Computed values

Task: estimate the r2SCAN+rVV10 result for KTlSiS3 (space group C2/m, monoclinic).
Answer: calculated min. direct gap (incl. SOC) 2.71 eV

Q: What does r²SCAN give for ScW3B4 (space group Pmm2, orthorhombic)?
A: The ρλ along the worst axis is 30.9 ×10⁻¹⁶ Ω m².

Q: What does r²SCAN give for Sc2TaPt9 (space group P4/mmm, tetragonal)?
A: The G is 108 GPa, the Young's modulus is 282 GPa, the Poisson's ratio (μ) is 0.30, the D_calc is 17.8 g cm⁻³, the bulk modulus of elasticity is 237 GPa and the universal elastic anisotropy index is 0.35.

Task: estimate the r²SCAN result for Na2IrAgH6 (space group P-3m1).
Answer: average volume of sodium atoms by Bader partitioning 10.1 Å³, average volume of iridium atoms by Bader partitioning 19.0 Å³, average volume of silver atoms by Bader partitioning 30.0 Å³ and average volume of hydrogen atoms by Bader partitioning 9.2 Å³

Q: What does r2SCAN+SOC give for BeHBr (space group Cmc21)?
A: The spin splitting of the valence band is 11 meV and the conduction-electron spin splitting is 0.00 meV.

Q: What does r²SCAN give for NbCoRu2 (space group P4/mmm, tetragonal)?
A: The real part of the relative permittivity at 633 nm is 1.9 and the imaginary permittivity ε″ at 633 nm is 40.

Q: What does r2SCAN+rVV10 give for Ag3Sn3Se8 (space group R-3m, rhombohedral)?
A: The volume is 25.4 Å³/atom.

Q: What does r2SCAN+rVV10 give for Y5Te4Se (space group I4/mmm, tetragonal)?
A: The per-atom electron population of the occupied Se(4p) states is 4.6 and the occupied Se 4p band center relative to the Fermi level is -5.31 eV.

Q: What does r2SCAN+U give for MnNpCl5 (space group C2/c)?
A: The average net Bader charge per Mn atom is 1.44 e, the average net Bader charge per Np atom is 2.14 e and the average net Bader charge per Cl atom is -0.72 e.

Q: What does r²SCAN give for Ag3IF3 (space group C2/m)?
A: The ρλ along the worst axis is 485 ×10⁻¹⁶ Ω m².

Task: estimate the r²SCAN result for La2Zn4InAl3 (space group P-4m2, tetragonal).
Answer: unscreened Drude plasma frequency ħω_p 4.67 eV, minimum unscreened plasma energy over polarizations 3.70 eV, lowest plasmon frequency 12.95 eV, percentage of solar radiation absorbed by an opaque slab 41 %, daylight transmittance of a 10 nm film 18 % and width of the hyperbolic region 0.00 eV

Task: estimate the r²SCAN result for Ba6AgIn (space group I4/mmm).
Answer: calculated energy band gap 0.00 eV

Task: estimate the HSE06 result for Fr2LiAmBr6 (space group Fm-3m, cubic).
Answer: calculated energy band gap 2.41 eV

Q: What does HSE06 give for Cs2Li2CeS4 (space group C2/m, monoclinic)?
A: The calculated energy band gap is 2.07 eV.

Q: What does r²SCAN give for CaLaMg4 (space group F-43m, cubic)?
A: The volume is 28.3 Å³/atom.

Q: What does r2SCAN+rVV10 give for RbNa2TlI4 (space group P2/m, monoclinic)?
A: The CBM effective mass is 0.61 m_0.